r²SCAN run on Mo3Re2S10 (space group Cm), sheet, 2L finished: CBM depth below vacuum = 4.4 eV
HSE06 run on Cs2GeBrCl4I (space group I4mm) finished: calculated electronic band gap = 2.4 eV